Computed values

Q: What does transition-state theory on optB88-vdW//r2SCAN+rVV10 give for tricarbonyl(trimethylenemethane)ruthenium adsorbed on a full inhibitor layer of butanethiol (bound by BuSH → C4H9S* + H*; 0.7 per nm²) on dried a-SiO2 substrate with strained Si exposed at the surface and free OH at 1.4 groups/nm² (1.45 nm² cell) (remark: not checked against measurements; one patch of a glass that a learned potential made; the slab has a lower form; with estimated vibrations)?
A: The activation energy of non-dissociative desorption at 250 °C (Arrhenius) is 0.74 eV, the log10 k_des (k_des in s⁻¹) for desorption of the intact molecule at 150 °C is 8.7, the log10 k_des (k_des in s⁻¹) for desorption of the intact molecule at 250 °C is 10.4 and the log10 k_des (k_des in s⁻¹) for desorption of the intact molecule at 350 °C is 11.5.

Task: estimate the transition-state theory on rev-vdW-DF2//r2SCAN+rVV10 result for MoCl5 adsorbed on a full inhibitor layer of butanethiol (bound by BuSH + F* → C4H9S* + HF; 4.2 per nm²) on a-HfO2 with 6.7 F/nm² (1.19 nm² cell) (remark: not checked against measurements; one patch of a glass that a learned potential made; the slab has a lower form; with estimated vibrations).
Answer: activation energy of non-dissociative desorption at 400 °C (Arrhenius) 0.55 eV, log10 k_des (k_des in s⁻¹) for desorption of the intact molecule at 250 °C 11.2, log10 k_des (k_des in s⁻¹) for desorption of the intact molecule at 400 °C 12.4 and log10 k_des (k_des in s⁻¹) for desorption of the intact molecule at 550 °C 13.2

Q: What does transition-state theory on optB88-vdW//r2SCAN+rVV10 give for the reaction [O]* + Mo(CO)6 → [O]Mo(CO)5* + CO at a full inhibitor layer of acetic acid (bound by AcOH → C2H3O* + O* + ½ H2; 3.9 per nm²) on bare Mo(110) slab (1.54 nm² cell, gas at 10 Pa) (remark: not checked against measurements; with estimated vibrations)?
A: The Arrhenius desorption energy E_des of the gaseous product, T = 250 °C is 0.97 eV and the log10[k_des(product) (s⁻¹)] at 250 °C is 9.7.

Q: What does transition-state theory on r2SCAN+rVV10 give for (cyclopentadienyl)indium adsorbed on a full inhibitor layer of aniline (bound by aniline → C6H6N* + ½ H2; 4.5 per nm²), less one molecule per cell, on pristine TiN(100) (1.78 nm² cell, gas at 10 Pa) (remark: not checked against measurements; its electronic state is in doubt; with estimated vibrations)?
A: The base-10 logarithm of the equilibrium fractional coverage of the intact adsorbate at 250 °C, without reactions is -7.9.